Simulation summary

| crystal | space group | case | theory | remark | result |
|---|---|---|---|---|---|
| VNiRh2 | R-3m, No. 166 | - | r2SCAN with spin–orbit coupling | - | orbital magnetic moment of nickel with spins along c 0.033 Bohr magnetons; orbital magnetic moment of rhodium with spins along c 0.009 Bohr magnetons; m_orb(Ni) for M ∥ a 0.032 Bohr magnetons; m_orb(Rh) for M ∥ a 0.009 Bohr magnetons |
| K8I3Br4 | C2/m | - | r2SCAN+rVV10 | - | energy above the ground-state hull 42 meV/atom; cohesive energy Ec 2.87 eV per atom; ρ_calc 2.71 g/cm^3; formation enthalpy with spin-orbit coupling -1.684 eV per atom |
| LiSm2OsO6 | P21/c, No. 14 | - | DFT (r2SCAN) | - | EFG tensor eigenvalue Vzz for Os 3.68 ×10²¹ V/m²; η of the EFG at Os 0.71 |
| Pd3In | Pm-3m, No. 221 | neutral missing indium atom, In-rich | DFT (r2SCAN) | ends as Pd on In's site, 4.9 Å from a vacancy of Pd | E_f 2.92 eV |
| Rb3Au3As2 | R-3m | 197Au Mössbauer spectrum | r2SCAN+rVV10 | - | Au quadrupole splitting -5.10 mm/s; EFG tensor eigenvalue Vzz for Au -47.9 ×10²¹ V/m²; η of the EFG at Au 0.15 |
| Fe2Al | Pnma, No. 62 | - | r2SCAN with spin–orbit coupling | - | orbital magnetic moment of aluminum with spins along c -0.001 Bohr magnetons; m_orb(Al) for M ∥ a -0.002 Bohr magnetons |
| Ca3Fe2O5Br2 | I4/mmm, No. 139 | - | r2SCAN with spin–orbit coupling | - | orbital magnetic moment of iron with spins along c 0.016 Bohr magnetons; Fe orbital moment for magnetization along [110] 0.017 Bohr magnetons |
| FrAuPo | Pmma | - | r2SCAN+rVV10 shifted to the HSE06 gap | - | α at 589 nm (direct transitions only) 3.9 per μm |
| monolayer BiOI/1T-TaS2 | - | - | r2SCAN+rVV10 | - | vacuum level with the sheet relative to that without it -0.123 eV |
| CaCoIrB2 | I-4m2, No. 119 | - | DFT (r2SCAN) | - | EFG tensor eigenvalue Vzz for Co 0.15 ×10²¹ V/m² |
| carbon (C) | Fd-3m, No. 227 | substitutional zinc atom | DD-RSH-CAM | further charges may be stable | charge-state transition level (+1/0) referenced to the VBM 1.30 eV; donor ionization energy (+1/0) 4.28 eV; acceptor ionization energy (0/−1) 2.19 eV; charge-state transition level (0/−1) under the CBM 3.39 eV; charge-state transition level (−1/−2) referenced to the VBM 3.25 eV; charge-state transition level (−1/−2) under the CBM 2.33 eV |
| monoclinic NiCo2Se4 | C2/m, No. 12 | - | r2SCAN with spin–orbit coupling | - | magnetocrystalline anisotropy coefficient 0.0090 MJ/m³; MCA energy 0.0065 meV per magnetic atom |
| CaIrZnGe | R3m, No. 160 | - | DFT (r2SCAN) | - | Ir quadrupolar coupling constant CQ (absolute value) 419 MHz; highest ν_NQR(Ir) 209 MHz |
| ceria (CeO2) | Fm-3m, No. 225 | cerium-site zirconium | r2SCAN with HSE06 band edges | - | charge-state transition level (+3/+2) referenced to the VBM 0.67 eV; charge-state transition level (+3/+2) under the CBM 2.84 eV; charge-state transition level (+2/0) referenced to the VBM 1.06 eV; charge-state transition level (+2/0) under the CBM 2.45 eV |
| tetragonal yttrium oxyfluoride | - | native fluorine interstitial, in the growth that favours it most | r2SCAN with HSE06 band edges | further charges may be stable | defect formation enthalpy with the Fermi energy at midgap 0.02 eV |
| HfPt5Zn4 | P4/mmm, No. 123 | - | DFT (r2SCAN) | - | EFG tensor eigenvalue Vzz for Hf -6.09 ×10²¹ V/m²; Hf quadrupolar coupling constant CQ (absolute value) 496 MHz; highest ν_NQR(Hf) 106 MHz |
| La3CuGeSe7 | P63, No. 173 | missing germanium atom | hybrid DFT (HSE06) | - | charge-state transition level (+1/0) referenced to the VBM 0.77 eV; donor ionization energy (+1/0) 1.38 eV |
| Cu2MgSiSe2S2 | Fmm2 | - | GW (G0W0 from r2SCAN) | - | calculated lowest direct bandgap 2.61 eV; calculated band gap including spin-orbit coupling 2.60 eV; calculated spin-orbit-corrected direct band-gap energy 2.60 eV |
| Tl2HfSe3 | P21/m, No. 11 | hafnium-site vanadium | DD-RSH-CAM | further charges may be stable | charge-state transition level (−1/−2) referenced to the VBM 0.21 eV; charge-state transition level (−1/−2) under the CBM 0.88 eV |
| Ca4AuBi | P21/m, No. 11 | - | DFT (r2SCAN) | - | EFG tensor eigenvalue Vzz for Au -23.2 ×10²¹ V/m²; η of the EFG at Au 0.38; Au quadrupolar coupling constant CQ (absolute value) 307 MHz; highest ν_NQR(Au) 157 MHz |
| Ti4Pd3Pt | Pmmm, No. 47 | - | DFT (r2SCAN) | - | EFG tensor eigenvalue Vzz for Pt -7.34 ×10²¹ V/m²; η of the EFG at Pt 0.28 |
| Mg2Sn2AsP3 | C2, No. 5 | - | r2SCAN+rVV10 and r2SCAN | - | effective mass of the hole polaron 0.53 m0 |
| Gd6IrCl10 | P-1, No. 2 | - | r2SCAN+rVV10 | - | EFG tensor eigenvalue Vzz for Ir 45.7 ×10²¹ V/m²; η of the EFG at Ir 0.40; Ir quadrupolar coupling constant CQ (absolute value) 902 MHz; highest ν_NQR(Ir) 463 MHz |
| MgIn2IrO6 | R3 | - | DFT (r2SCAN) | - | Curie-Weiss temperature θCW 11 K |
| Nb5Ga13 | Cmmm, No. 65 | - | HSE06 with spin–orbit coupling | - | Seebeck coefficient along b at zero doping and T = 300 K 16 μV K⁻¹; Seebeck coefficient along b at zero doping and T = 600 K 21 μV K⁻¹; Seebeck coefficient along b at zero doping and T = 900 K 25 μV K⁻¹ |
| MgV6P4 | P-6m2, No. 187 | - | DFT (r2SCAN) | - | stiffness constant D in the magnon dispersion E = Dq² 1340 meV Å²; A_exch 5.8 pJ/m |
| ScCo2NiC | P4/mmm, No. 123 | - | r2SCAN with spin–orbit coupling | - | m_orb(Ni) for M ∥ a 0.008 Bohr magnetons |
| CoIrAl2 | P4/mmm, No. 123 | - | DFT (r2SCAN) | - | Ir quadrupolar coupling constant CQ (absolute value) 45.4 MHz; highest ν_NQR(Ir) 22.7 MHz |
| FeGeAsO | P4/nmm, No. 129 | - | r2SCAN with spin–orbit coupling | - | orbital magnetic moment of iron with spins along c 0.013 Bohr magnetons |
| Zr3IrS | Cmcm, No. 63 | Ir-193 Mossbauer data | DFT (r2SCAN) | - | Ir quadrupole splitting 5.23 mm/s; EFG tensor eigenvalue Vzz for Ir 31.8 ×10²¹ V/m²; η of the EFG at Ir 0.65 |
| Ba4TiSb4 | P42/nmc, No. 137 | antimony-site tellurium, in the growth that favours it most | r2SCAN+rVV10 with HSE06 band edges | further charges may be stable | formation energy at the VBM for charge state -1 1.98 eV |
| NiPd2AuAl4 | R-3m, No. 166 | Au-197 Mossbauer data | DFT (r2SCAN) | - | Au quadrupole splitting 0.26 mm/s; EFG tensor eigenvalue Vzz for Au 2.49 ×10²¹ V/m²; η of the EFG at Au 0.00 |